DFT results

r²SCAN-L predicts that tetragonal Sr4RhAu (space group No. 123) has an average DOS within approximately ±0.4 eV of the Fermi level of 0.433 states/eV per atom. SCAN gives tetragonal Ti2WCr3 (space group No. 123) an average DOS within approximately ±0.4 eV of the Fermi level of 0.906 states/eV per atom, an electron spin polarization in an energy window around E_F of -69.94 % and a largest atomic spin magnetic moment of 2.294 μB. HSEsol predicts that a neutral vacant sulfur site (site 3 of 4) in monoclinic Sn4S4Se3Te (space group No. 6) (supercell of 24 atoms) has an average DOS within approximately ±0.4 eV of the Fermi level of 0.067 states/eV per atom. HSE06 predicts that Ba substituting for Sr (12-fold site) in Sr9In3O2 (space group P-3m1) (1 in 18) has an average DOS within approximately ±0.4 eV of the Fermi level of 0.669 states/eV per atom. PBEsol predicts that silicon substituting for antimony in trigonal HgSbAs (space group No. 156) (substituted fraction x = 1/9) (remark: doubtful) has an average DOS within approximately ±0.4 eV of the Fermi level of 0.310 states/eV per atom. vdW-DF-C09 predicts that Zr substituting for Rh in Rh (space group Fm-3m) (1 in 27) has an average DOS within approximately ±0.4 eV of the Fermi level of 1.346 states/eV per atom. PBEsol predicts that monoclinic Ni6SnSe2 (space group No. 8) has an average DOS within approximately ±0.4 eV of the Fermi level of 0.724 states/eV per atom. r²SCAN+SOC predicts that Al substituting for Zn (site 2 of 2) in Pd12Zn3Bi (space group P4/mmm) (1 in 6) has an average DOS within approximately ±0.4 eV of the Fermi level of 0.718 states/eV per atom. HSE06 predicts that a neutral Ag interstitial in Ba2MgAg3Zn4 (space group P-4m2) (30-atom cell) has an average DOS within approximately ±0.4 eV of the Fermi level of 0.467 states/eV per atom. r2SCAN gives tetragonal Pd4Ni (space group No. 87) an average DOS within approximately ±0.4 eV of the Fermi level of 1.202 states/eV per atom, an electron spin polarization in an energy window around E_F of -58.48 % and a largest atomic spin magnetic moment of 1.116 μB. r2SCAN predicts that a neutral vacant manganese site (next to 7 Co and 1 Ni) in orthorhombic Mn6Co5Ni (space group No. 71) (supercell of 24 atoms) has an average DOS within approximately ±0.4 eV of the Fermi level of 0.701 states/eV per atom, an electron spin polarization in an energy window around E_F of 14.54 %, a total magnetization of the cell of 55.26 μB and a largest atomic spin magnetic moment of 3.483 μB. r²SCAN+SOC predicts that a neutral vacant gold site in tetragonal Sr2Pt3AuSi4 (space group No. 115) (supercell of 40 atoms) has an average DOS within approximately ±0.4 eV of the Fermi level of 0.417 states/eV per atom. PBEsol gives copper substituting for iridium (next to 12 Ir) in tetragonal Ir3Rh (space group No. 123) (substituted fraction x = 1/24) an average DOS within approximately ±0.4 eV of the Fermi level of 1.038 states/eV per atom. r2SCAN gives Si substituting for Ge (site 3 of 3) in Y2Pt3AlGe4 (space group P-4m2) (1 in 16) an average DOS within approximately ±0.4 eV of the Fermi level of 0.253 states/eV per atom. r2SCAN gives a neutral germanium-on-nickel antisite (4-fold site) in tetragonal La2Ni3GaGe4 (space group No. 115) (supercell of 30 atoms) an average DOS within approximately ±0.4 eV of the Fermi level of 0.345 states/eV per atom. HSE06 predicts that Ta2NbMoB4 (space group Amm2) has an average DOS within approximately ±0.4 eV of the Fermi level of 0.259 states/eV per atom. HSE12s gives orthorhombic NiCu5Al6 (space group No. 65) an average DOS within approximately ±0.4 eV of the Fermi level of 0.173 states/eV per atom. rev-vdW-DF2 gives cubic NiSn2 (space group No. 225) (remark: doubtful) an average DOS within approximately ±0.4 eV of the Fermi level of 0.378 states/eV per atom. PBEsol predicts that cobalt substituting for tin in NiAs-type SnCu (substituted fraction x = 1/16) has an average DOS within approximately ±0.4 eV of the Fermi level of 0.417 states/eV per atom, an electron spin polarization in an energy window around E_F of -22.43 %, a total magnetization of the cell of 1.865 μB and a largest atomic spin magnetic moment of 1.805 μB. r2SCAN predicts that calcium substituting for lanthanum (20-fold site) in hexagonal LaCo4B (space group No. 191) (substituted fraction x = 1/6) has an average DOS within approximately ±0.4 eV of the Fermi level of 0.810 states/eV per atom, an electron spin polarization in an energy window around E_F of -54.51 %, a total magnetization of the cell of 25.64 μB and a largest atomic spin magnetic moment of 1.957 μB. r2SCAN gives iron substituting for nickel in orthorhombic CoNi2Cu3Al6 (space group No. 65) (substituted fraction x = 1/4) an average DOS within approximately ±0.4 eV of the Fermi level of 0.288 states/eV per atom and an electron spin polarization in an energy window around E_F of -9.29 %. HSE06 predicts that a neutral vacant bromine site (site 1 of 2) in tetragonal Rb2WClBr5 (space group No. 107) (supercell of 36 atoms) (remark: doubtful: a missing or small moment may come from starting with too little spin, or none) has an average DOS within approximately ±0.4 eV of the Fermi level of 0.509 states/eV per atom. LDA predicts that a neutral lithium interstitial defect in triclinic Sn4Ge3 (space group No. 1) (supercell of 28 atoms) has an average DOS within approximately ±0.4 eV of the Fermi level of 0.160 states/eV per atom. HSE06 predicts that a neutral Ni vacancy (4-fold site) in PdNi5Se8 (space group I-4m2) (28-atom cell) has an average DOS within approximately ±0.4 eV of the Fermi level of 0.381 states/eV per atom. HSE06 predicts that a neutral vacant platinum site (12-fold site) in tetragonal ScPt5P (space group No. 123) (supercell of 28 atoms) has an average DOS within approximately ±0.4 eV of the Fermi level of 0.181 states/eV per atom. N12 gives scandium substituting for zirconium (site 1 of 2) in hexagonal MgZr6Sn (space group No. 187) (substituted fraction x = 1/18) an average DOS within approximately ±0.4 eV of the Fermi level of 1.003 states/eV per atom. PBEsol predicts that a neutral native antimony interstitial in hexagonal Zr3Ti3GaSb2 (space group No. 189) (supercell of 27 atoms) has an average DOS within approximately ±0.4 eV of the Fermi level of 0.724 states/eV per atom. PBEsol gives a neutral vacant aluminum site in trigonal Sc3AgAl3Ge2 (space group No. 157) (supercell of 27 atoms) an average DOS within approximately ±0.4 eV of the Fermi level of 0.509 states/eV per atom. r2SCAN gives a neutral native calcium interstitial in tetragonal Ca2HfPt7P3 (space group No. 119) (supercell of 26 atoms) an average DOS within approximately ±0.4 eV of the Fermi level of 0.329 states/eV per atom. vdW-DF2 predicts that a neutral mercury vacancy in β-mercury (supercell of 32 atoms) has an average DOS within approximately ±0.4 eV of the Fermi level of 0.193 states/eV per atom. PBEsol gives magnesium substituting for arsenic in enargite (Cu3AsS4) (25% Mg doping) an average DOS within approximately ±0.4 eV of the Fermi level of 0.438 states/eV per atom. AM05 gives rhombohedral Cu7In6 (space group No. 166) an average DOS within approximately ±0.4 eV of the Fermi level of 0.298 states/eV per atom.